DFT results

Formula, Symmetry, Method, Remark, net spin moment [Bohr magnetons per atom]
orthorhombic Al2CdMoZr3, #47, DFT-r2SCAN, -, 0.00
hexagonal NbTi5, #189, DFT-r2SCAN, -, 0.00
tetragonal CoPt2, #140, DFT-PBE, -, 0.93
rhombohedral AsBaSn4Te4, #166, DFT-r2SCAN, -, 0.00
rhombohedral AuF2Na, #166, DFT-HSE06, -, 0.00
triclinic MnO4Sb, #2, r2SCAN+rVV10, -, 0.00
monoclinic CrO6Pt2, #12, r2SCAN+U, the magnetic order is undecided, 0.23
defect stannite Ga2Se4Zn, -, HSEsol, -, 0.00